Simulation summary

barium pyroborate (P2₁/c, monoclinic) | r2SCAN | rms displacement u_rms of O along [100] at T = 298 K: 0.130 Å | rms vibrational amplitude of O in the b direction at 298 K: 0.102 Å | root mean square atomic displacement (O, ∥ c, 298 K): 0.125 Å
Bi2Sn2Te5 (P-3m1) | r²SCAN+rVV10 | root mean square atomic displacement (Bi, ∥ c, 298 K): 0.136 Å | u_rms of Bi perpendicular to c at 298 K: 0.109 Å | root mean square atomic displacement (Sn, ∥ c, 298 K): 0.153 Å | u_rms of Sn perpendicular to c at 298 K: 0.127 Å | root mean square atomic displacement (Te, ∥ c, 298 K): 0.138 Å | u_rms of Te perpendicular to c at 298 K: 0.108 Å
ordered Sn₀.₅Si₀.₅F₃ (C2/c, monoclinic) | r2SCAN | rms displacement u_rms of Sn along [100] at T = 298 K: 0.133 Å | rms vibrational amplitude of Sn in the b direction at 298 K: 0.109 Å | root mean square atomic displacement (Sn, ∥ c, 298 K): 0.125 Å | rms displacement u_rms of Si along [100] at T = 298 K: 0.090 Å | rms vibrational amplitude of Si in the b direction at 298 K: 0.104 Å | root mean square atomic displacement (Si, ∥ c, 298 K): 0.098 Å
TaNiB2 (Pnma) | r2SCAN | rms displacement u_rms of Ta along [100] at T = 298 K: 0.051 Å | rms vibrational amplitude of Ta in the b direction at 298 K: 0.046 Å | root mean square atomic displacement (Ta, ∥ c, 298 K): 0.047 Å | rms displacement u_rms of Ni along [100] at T = 298 K: 0.052 Å | rms vibrational amplitude of Ni in the b direction at 298 K: 0.060 Å | root mean square atomic displacement (Ni, ∥ c, 298 K): 0.051 Å
CaMg2Se3 (Immm) | r2SCAN | rms displacement u_rms of Ca along [100] at T = 298 K: 0.095 Å | rms vibrational amplitude of Ca in the b direction at 298 K: 0.090 Å | root mean square atomic displacement (Ca, ∥ c, 298 K): 0.099 Å | rms displacement u_rms of Mg along [100] at T = 298 K: 0.108 Å | rms vibrational amplitude of Mg in the b direction at 298 K: 0.132 Å | root mean square atomic displacement (Mg, ∥ c, 298 K): 0.107 Å
Al1 Cu1 Hg2 S4 (I4̄, tetragonal) | r2SCAN | root mean square atomic displacement (S, ∥ c, 298 K): 0.109 Å | u_rms of S perpendicular to c at 298 K: 0.107 Å
Mn3 Ni2 O8 (C2/m, monoclinic) | r²SCAN+U | rms displacement u_rms of Ni along [100] at T = 298 K: 0.067 Å | rms vibrational amplitude of Ni in the b direction at 298 K: 0.060 Å | root mean square atomic displacement (Ni, ∥ c, 298 K): 0.071 Å | rms displacement u_rms of Mn along [100] at T = 298 K: 0.063 Å | rms vibrational amplitude of Mn in the b direction at 298 K: 0.052 Å | root mean square atomic displacement (Mn, ∥ c, 298 K): 0.053 Å
Sr4NiO6 (R-3c) | r²SCAN+U | root mean square atomic displacement (Sr, ∥ c, 298 K): 0.077 Å | u_rms of Sr perpendicular to c at 298 K: 0.078 Å | root mean square atomic displacement (Ni, ∥ c, 298 K): 0.057 Å | u_rms of Ni perpendicular to c at 298 K: 0.060 Å | root mean square atomic displacement (O, ∥ c, 298 K): 0.079 Å | u_rms of O perpendicular to c at 298 K: 0.082 Å
Na₃NpO₄(OH)₂·2H₂O (P2₁/c, monoclinic) | r2SCAN | rms displacement u_rms of Na along [100] at T = 298 K: 0.155 Å | rms vibrational amplitude of Na in the b direction at 298 K: 0.146 Å | root mean square atomic displacement (Na, ∥ c, 298 K): 0.130 Å | rms displacement u_rms of Np along [100] at T = 298 K: 0.095 Å | rms vibrational amplitude of Np in the b direction at 298 K: 0.091 Å | root mean square atomic displacement (Np, ∥ c, 298 K): 0.089 Å
Cu1 In1 Mg2 Se4 (Cm, monoclinic) | r²SCAN+rVV10 | rms displacement u_rms of Cu along [100] at T = 298 K: 0.160 Å | rms vibrational amplitude of Cu in the b direction at 298 K: 0.148 Å | root mean square atomic displacement (Cu, ∥ c, 298 K): 0.170 Å | rms displacement u_rms of Mg along [100] at T = 298 K: 0.139 Å | rms vibrational amplitude of Mg in the b direction at 298 K: 0.132 Å | root mean square atomic displacement (Mg, ∥ c, 298 K): 0.137 Å
Cs1 Cu3 O2 (P3̄m1, trigonal) | r2SCAN | root mean square atomic displacement (Cs, ∥ c, 298 K): 0.148 Å | u_rms of Cs perpendicular to c at 298 K: 0.199 Å | root mean square atomic displacement (Cu, ∥ c, 298 K): 0.156 Å | u_rms of Cu perpendicular to c at 298 K: 0.127 Å | root mean square atomic displacement (O, ∥ c, 298 K): 0.153 Å | u_rms of O perpendicular to c at 298 K: 0.143 Å
α-BaZn2As2 (Pnma) | r2SCAN | rms displacement u_rms of Ba along [100] at T = 298 K: 0.119 Å | rms vibrational amplitude of Ba in the b direction at 298 K: 0.096 Å | root mean square atomic displacement (Ba, ∥ c, 298 K): 0.098 Å | rms displacement u_rms of Zn along [100] at T = 298 K: 0.106 Å | rms vibrational amplitude of Zn in the b direction at 298 K: 0.104 Å | root mean square atomic displacement (Zn, ∥ c, 298 K): 0.103 Å
diniobium carbide (P3̄m1, trigonal) | r2SCAN | root mean square atomic displacement (Nb, ∥ c, 298 K): 0.051 Å | u_rms of Nb perpendicular to c at 298 K: 0.054 Å | root mean square atomic displacement (C, ∥ c, 298 K): 0.064 Å | u_rms of C perpendicular to c at 298 K: 0.060 Å
H5 K3 Pt1 (P4/mbm, tetragonal) | r2SCAN | root mean square atomic displacement (K, ∥ c, 298 K): 0.169 Å | u_rms of K perpendicular to c at 298 K: 0.173 Å | root mean square atomic displacement (Pt, ∥ c, 298 K): 0.123 Å | u_rms of Pt perpendicular to c at 298 K: 0.133 Å | root mean square atomic displacement (H, ∥ c, 298 K): 0.202 Å | u_rms of H perpendicular to c at 298 K: 0.242 Å
B1 O6 Sc3 (Cmc2₁, orthorhombic) | r2SCAN | rms displacement u_rms of Sc along [100] at T = 298 K: 0.063 Å | rms vibrational amplitude of Sc in the b direction at 298 K: 0.068 Å | root mean square atomic displacement (Sc, ∥ c, 298 K): 0.063 Å | rms displacement u_rms of B along [100] at T = 298 K: 0.069 Å | rms vibrational amplitude of B in the b direction at 298 K: 0.065 Å | root mean square atomic displacement (B, ∥ c, 298 K): 0.060 Å
Bi1 Li4 Se8 Y3 (R3̄m, rhombohedral) | r2SCAN | root mean square atomic displacement (Li, ∥ c, 298 K): 0.191 Å | u_rms of Li perpendicular to c at 298 K: 0.220 Å | root mean square atomic displacement (Y, ∥ c, 298 K): 0.111 Å | u_rms of Y perpendicular to c at 298 K: 0.091 Å | root mean square atomic displacement (Bi, ∥ c, 298 K): 0.113 Å | u_rms of Bi perpendicular to c at 298 K: 0.097 Å
arsenopyrite-type RuSbS | r2SCAN | rms displacement u_rms of S along [100] at T = 298 K: 0.061 Å | rms vibrational amplitude of S in the b direction at 298 K: 0.061 Å | root mean square atomic displacement (S, ∥ c, 298 K): 0.061 Å
Ca2 Cu1 O6 Ru1 (P2₁/c, monoclinic) | r2SCAN | rms displacement u_rms of Ru along [100] at T = 298 K: 0.058 Å | rms vibrational amplitude of Ru in the b direction at 298 K: 0.057 Å | root mean square atomic displacement (Ru, ∥ c, 298 K): 0.058 Å | rms displacement u_rms of O along [100] at T = 298 K: 0.080 Å | rms vibrational amplitude of O in the b direction at 298 K: 0.082 Å | root mean square atomic displacement (O, ∥ c, 298 K): 0.083 Å
Al5 Co1 Sc1 (P4/mmm, tetragonal) | r2SCAN | root mean square atomic displacement (Sc, ∥ c, 298 K): 0.063 Å | u_rms of Sc perpendicular to c at 298 K: 0.065 Å | root mean square atomic displacement (Co, ∥ c, 298 K): 0.068 Å | u_rms of Co perpendicular to c at 298 K: 0.060 Å | root mean square atomic displacement (Al, ∥ c, 298 K): 0.073 Å | u_rms of Al perpendicular to c at 298 K: 0.079 Å
Cr1 La1 O6 Te1 (P3̄1c, trigonal) | r²SCAN+U | root mean square atomic displacement (La, ∥ c, 298 K): 0.064 Å | u_rms of La perpendicular to c at 298 K: 0.083 Å | root mean square atomic displacement (Cr, ∥ c, 298 K): 0.073 Å | u_rms of Cr perpendicular to c at 298 K: 0.060 Å | root mean square atomic displacement (Te, ∥ c, 298 K): 0.065 Å | u_rms of Te perpendicular to c at 298 K: 0.056 Å
Ba3 O9 Ru2 Y1 (P6₃/mmc, hexagonal) | r2SCAN | root mean square atomic displacement (Ba, ∥ c, 298 K): 0.101 Å | u_rms of Ba perpendicular to c at 298 K: 0.088 Å | root mean square atomic displacement (Y, ∥ c, 298 K): 0.059 Å | u_rms of Y perpendicular to c at 298 K: 0.063 Å | root mean square atomic displacement (Ru, ∥ c, 298 K): 0.057 Å | u_rms of Ru perpendicular to c at 298 K: 0.058 Å
K1 La1 S4 Si1 (P2₁, monoclinic) | r²SCAN+rVV10 | rms displacement u_rms of K along [100] at T = 298 K: 0.174 Å | rms vibrational amplitude of K in the b direction at 298 K: 0.170 Å | root mean square atomic displacement (K, ∥ c, 298 K): 0.128 Å | rms displacement u_rms of La along [100] at T = 298 K: 0.103 Å | rms vibrational amplitude of La in the b direction at 298 K: 0.126 Å | root mean square atomic displacement (La, ∥ c, 298 K): 0.110 Å
Sc5Sb3S (P63/mcm) | r2SCAN | root mean square atomic displacement (Sc, ∥ c, 298 K): 0.096 Å | u_rms of Sc perpendicular to c at 298 K: 0.080 Å | root mean square atomic displacement (Sb, ∥ c, 298 K): 0.093 Å | u_rms of Sb perpendicular to c at 298 K: 0.072 Å | root mean square atomic displacement (S, ∥ c, 298 K): 0.074 Å | u_rms of S perpendicular to c at 298 K: 0.082 Å
B3 Co1 V1 (Cmcm, orthorhombic) | r2SCAN | rms displacement u_rms of V along [100] at T = 298 K: 0.047 Å | rms vibrational amplitude of V in the b direction at 298 K: 0.048 Å | root mean square atomic displacement (V, ∥ c, 298 K): 0.047 Å | rms displacement u_rms of Co along [100] at T = 298 K: 0.053 Å | rms vibrational amplitude of Co in the b direction at 298 K: 0.046 Å | root mean square atomic displacement (Co, ∥ c, 298 K): 0.055 Å
Co1 O6 Pt3 (Cmmm, orthorhombic) | r²SCAN+U | rms displacement u_rms of O along [100] at T = 298 K: 0.065 Å | rms vibrational amplitude of O in the b direction at 298 K: 0.066 Å | root mean square atomic displacement (O, ∥ c, 298 K): 0.067 Å
Co3 La4 Ni1 O12 (P1̄, triclinic) | r²SCAN+U | rms displacement u_rms of Co along [100] at T = 298 K: 0.057 Å | rms vibrational amplitude of Co in the b direction at 298 K: 0.056 Å | root mean square atomic displacement (Co, ∥ c, 298 K): 0.057 Å | rms displacement u_rms of O along [100] at T = 298 K: 0.087 Å | rms vibrational amplitude of O in the b direction at 298 K: 0.081 Å | root mean square atomic displacement (O, ∥ c, 298 K): 0.083 Å
Ag2 O4 Sc1 Y1 (P3̄m1, trigonal) | r2SCAN | root mean square atomic displacement (O, ∥ c, 298 K): 0.081 Å | u_rms of O perpendicular to c at 298 K: 0.089 Å
BeAlSiO4(OH) (P21/c) | r2SCAN | rms displacement u_rms of Be along [100] at T = 298 K: 0.073 Å | rms vibrational amplitude of Be in the b direction at 298 K: 0.068 Å | root mean square atomic displacement (Be, ∥ c, 298 K): 0.067 Å | rms displacement u_rms of Al along [100] at T = 298 K: 0.059 Å | rms vibrational amplitude of Al in the b direction at 298 K: 0.062 Å | root mean square atomic displacement (Al, ∥ c, 298 K): 0.055 Å
Bi1 La1 O4 (P2₁/c, monoclinic) | r2SCAN | rms displacement u_rms of La along [100] at T = 298 K: 0.080 Å | rms vibrational amplitude of La in the b direction at 298 K: 0.069 Å | root mean square atomic displacement (La, ∥ c, 298 K): 0.067 Å | rms displacement u_rms of Bi along [100] at T = 298 K: 0.062 Å | rms vibrational amplitude of Bi in the b direction at 298 K: 0.061 Å | root mean square atomic displacement (Bi, ∥ c, 298 K): 0.060 Å
Sr2CaSe3 (Immm) | r²SCAN+rVV10 | rms displacement u_rms of Sr along [100] at T = 298 K: 0.093 Å | rms vibrational amplitude of Sr in the b direction at 298 K: 0.092 Å | root mean square atomic displacement (Sr, ∥ c, 298 K): 0.095 Å | rms displacement u_rms of Ca along [100] at T = 298 K: 0.098 Å | rms vibrational amplitude of Ca in the b direction at 298 K: 0.108 Å | root mean square atomic displacement (Ca, ∥ c, 298 K): 0.097 Å
C6 Fe1 N6 Sn2 (P3̄, trigonal) | r²SCAN+rVV10 | root mean square atomic displacement (Fe, ∥ c, 298 K): 0.105 Å | u_rms of Fe perpendicular to c at 298 K: 0.094 Å | root mean square atomic displacement (Sn, ∥ c, 298 K): 0.117 Å | u_rms of Sn perpendicular to c at 298 K: 0.112 Å | root mean square atomic displacement (C, ∥ c, 298 K): 0.120 Å | u_rms of C perpendicular to c at 298 K: 0.109 Å
ordered Ba₁.₅Sr₀.₅Si (Pmc2₁, orthorhombic) | r2SCAN | rms displacement u_rms of Ba along [100] at T = 298 K: 0.136 Å | rms vibrational amplitude of Ba in the b direction at 298 K: 0.131 Å | root mean square atomic displacement (Ba, ∥ c, 298 K): 0.150 Å | rms displacement u_rms of Sr along [100] at T = 298 K: 0.181 Å | rms vibrational amplitude of Sr in the b direction at 298 K: 0.149 Å | root mean square atomic displacement (Sr, ∥ c, 298 K): 0.142 Å